HSE06 hybrid DFT gives C_Si near the 4H-SiC(1-100)/SiO2 interface (1.3 Å into the amorphous SiO2 from interface 1, at a site bonded to 4 O) (remark: one site in one model) a net spin moment (charge state 0) of 0.00 μB, a length of the C atom's shortest bond, to O (charge state 0) of 1.390 Å and an intrinsic atomic orbital (IAO) charge of the C atom (charge state 0) of 0.78 e.